First-principles data

tetragonal AuAgY$_3$La (I4/mmm) by DFT-LDA (remark: doubtful: it includes the strain energy of another functional's geometry) -> LaY$_3$Ag$_2$–LaY$_3$Au$_2$ mixing energy (P4/mmm endmembers as reference) -3.265 meV atom⁻¹